Crystal, Symmetry, Theory, Remark, ΔE_mix vs. P-6m2 SrAuSb and P-6m2 CaAuSb [meV atom⁻¹]
monoclinic SrCaAu2Sb2, "Cm, no. 8", PET-OMAD-S (machine-learned potential), doubtful: the cell and its end members may not have kept one structure, 6.757